Simulation summary

- anatase (titanium dioxide), manganese atom occupying a titanium lattice site (Mn(Ti)), charge -2, spin 5/2, about D2d symmetry, nucleus: Mn with 6 O at 2.05 to 2.19 Å, part of the defect and with the most spin: r2SCAN on HSE06 geometries (remark: not checked against measurements) manganese-55 quadrupolar coupling constant 14.4 MHz